First-principles data

Calculations on InSnS2Cl in Pnma, No. 62 with the study of doping limits (r2SCAN+rVV10, against HSE06's band edges) yield a VBM-referenced Fermi energy at the hole-doping limit of 1.09 eV, a CBM energy minus n-type Fermi-level pinning energy of 1.18 eV and a minimum of the electron and hole doping limits of 1.09 eV. Calculations on LiScZr2N4 in R-3m, No. 166 with DFT-HSE06 yield a calculated band gap of 2.31 eV. With DFT-r2SCAN, we obtain for KTi4SiO2Te2 in P4/mmm a heat of formation of -1.67 eV atom⁻¹. Calculations on Ba2MgZn3As4 in P42/mcm, No. 132 with the study of doping limits (r2SCAN+rVV10, against HSE06's band edges) yield a VBM-referenced Fermi energy at the hole-doping limit of -0.95 eV and a CBM energy minus n-type Fermi-level pinning energy of -0.28 eV. Calculations on BiAsO3 in P21/c with G0W0 with spin-orbit coupling yield a calculated band gap of 3.73 eV. Calculations on Sn7Te8 in P4/mmm with r2SCAN+rVV10 yield a bulk modulus B of 44 GPa. With DFT-r2SCAN, we obtain for Cs2NaGdH2F4 in P-3m1 a crystallographic density Dx of 4.55 g/cc, a formation energy ΔEcp relative to the most competing phases of 38 meV per atom and an E_coh of 3.95 eV atom⁻¹. With DFT-r2SCAN, we obtain for CoNiGaSnGe in P3m1, No. 156 a mean atomic volume of 15.0 Å³ per atom. Calculations on Li2Zr7N10 in C2/m, No. 12 with DFT-r2SCAN yield a heat of formation of -1.65 eV atom⁻¹. Calculations on Ac2TeSe in Fd-3m, No. 227 with r2SCAN+rVV10 yield a crystallographic density Dx of 8.05 g/cc, a formation energy ΔEcp relative to the most competing phases of 0 meV per atom, an E_coh of 5.19 eV atom⁻¹ and a DOS at the Fermi level of 0.48 per eV per atom. With DFT-r2SCAN, we obtain for MgCoSnO4 in Imma, No. 74 a shear modulus μ of 69 GPa and a modulus of elasticity of 180 GPa. With DFT-PBEsol, we obtain for LaY3N4 in P4/nmm, No. 129 a magnetic moment per atom of 0.00 μ_B/atom. With DFT-r2SCAN, we obtain for Rh3Si in Pnma (no spin) a mean atomic volume of 13.3 Å³ per atom. With DFT-r2SCAN, we obtain for NaPd3Ge2 in Imma, No. 74 a shear modulus μ of 40 GPa and a modulus of elasticity of 106 GPa. With DFT-r2SCAN, we obtain for Ba7Ta8O24 in P-3m1, No. 164 a crystallographic density Dx of 8.42 g/cc, a formation energy ΔEcp relative to the most competing phases of 72 meV per atom, an E_coh of 6.88 eV atom⁻¹ and a DOS at the Fermi level of 0.19 per eV per atom. Calculations on SrEr2Te4 in Pnma with r2SCAN+rVV10 yield a mean atomic volume of 33.3 Å³ per atom.